With DFT-r2SCAN, we obtain for MoGd2O5 in P21/c a largest atom-resolved magnetic moment of 6.87 μ_B, a Js of 0.00 T and a ferromagnetic stabilization energy relative to the lowest competing magnetic order of -25 meV per magnetic atom.

With DFT-r2SCAN, we obtain for Ni9Ge in P4/mmm (remark: the magnetic order is undecided) a largest atom-resolved magnetic moment of 0.85 μ_B, a Js of 0.51 T, an abs((N_↑ − N_↓)/(N_↑ + N_↓)) at EF of 67 % and a ferromagnetic stabilization energy relative to the lowest competing magnetic order of 0.0 meV per magnetic atom.

Calculations on Mn20Li7O40 in Cm with r2SCANh (remark: the magnetic order is undecided) yield a largest atom-resolved magnetic moment of 3.87 μ_B, a Js of 0.19 T and a ferromagnetic stabilization energy relative to the lowest competing magnetic order of -11 meV per magnetic atom.

Calculations on InSc2N3 in Amm2 with DFT-r2SCAN yield a largest atom-resolved magnetic moment of 0.65 μ_B, a Js of 0.00 T, an abs((N_↑ − N_↓)/(N_↑ + N_↓)) at EF of 0.00 % and a ferromagnetic stabilization energy relative to the lowest competing magnetic order of -11 meV per magnetic atom.

Calculations on Fe3Mn3Ge2B in P-62m with DFT-r2SCAN yield a largest atom-resolved magnetic moment of 3.08 μ_B, a Js of 1.72 T, an abs((N_↑ − N_↓)/(N_↑ + N_↓)) at EF of 41 % and a ferromagnetic stabilization energy relative to the lowest competing magnetic order of 25 meV per magnetic atom.

Calculations on SnFeNiAgO5 in Pca21 with r2SCAN+U yield a largest atom-resolved magnetic moment of 3.72 μ_B, a Js of 0.00 T and a ferromagnetic stabilization energy relative to the lowest competing magnetic order of -158 meV per magnetic atom.

Calculations on TiCrZnSe3S in Cmcm with r2SCAN+rVV10 yield a largest atom-resolved magnetic moment of 2.90 μ_B, a Js of 0.29 T and a ferromagnetic stabilization energy relative to the lowest competing magnetic order of 3 meV per magnetic atom.

With r2SCAN+U+rVV10, we obtain for TiNi2BiO6 in R-3 a largest atom-resolved magnetic moment of 1.70 μ_B, a Js of 0.00 T and a ferromagnetic stabilization energy relative to the lowest competing magnetic order of -25 meV per magnetic atom.